Computed values

AlB2P3 (P3m1)
functional: LDA
remark: without LO-TO splitting
top zone-centre optical mode: 754 cm^-1

Ag3PSe4 (#31)
functional: PET-MAD-S 1.6 (machine-learned potential)
frequency of the lowest Γ-point optical mode (negative values denote imaginary frequencies): 23.47 cm^-1